DFT results

[optB88-vdW//rev-vdW-DF2] surface dissociation step CH3NH2* + * → CH2NH2* + H* on Co/Si-terminated CoSi2(110) (remark: the same calculation in rev-vdW-DF2 missed its lab check): activation energy from the adsorbed reactant = 1.28 eV, transition-state energy relative to the gas-phase reactant = 0.04 eV